When Ca$_2$TaTiO$_6$ [P4/mmm] (at 2.5 GPa) is calculated with LDA, the lattice constant a is 5.472 Å, the lattice constant c is 3.887 Å, the density is 5.777 g/cm³, the mean distance to the nearest neighbour is 2.091 Å and the mean distance from the Ti site to its 6 nearest neighbours is 1.928 Å.
When ZrVW [Imma] (-1% biaxial strain in the (001) plane) is calculated with PBE, the density of states within about 0.2 eV of the Fermi level is 1.172 states/eV per atom, the energy relative to the unstrained cell is 2.343 meV/atom and the mean in-plane stress, positive in tension is -2.178 GPa.
When an atomically thin sheet of MnCl$_2$ (on the lattice of CoCl2) is calculated with r2SCAN, the ionization energy is 6.7 eV.
When Na$_2$O [Pn$\bar{3}$m] (on the lattice of Ag2O) is calculated with PET-OMat-S (machine-learned potential) (remark: without LO-TO splitting), the highest zone-center phonon frequency is 546 cm-1.
When In$_2$B$_2$P$_3$As [Pmm2] is calculated with PBE, the density of states within about 0.2 eV of the Fermi level is 0.074 states/eV per atom.
We ran PBE on rock-salt CdTe [Fm$\bar{3}$m] and found that its density is 6.937 g/cm³, its mean distance to the nearest neighbour is 3.063 Å, its lattice constant a is 6.125 Å and its shortest distance from Cd to another atom is 3.063 Å. Measurements on CdTe (sphalerite, F-43m) find a density of 5867 kg/m³.
When Al$_2$PAs [R3m] (-1.2% biaxial strain in the (0001) plane) is calculated with PBEsol, the calculated smallest direct gap is 2.070 eV.
We ran PBEsol on ScGa$_2$AlO$_6$ [R3] (on the lattice of ScIn2AlO6) and found that its mean distance to the nearest neighbour is 2.003 Å and its mean distance from the Ga site to its 6 nearest neighbours is 2.113 Å.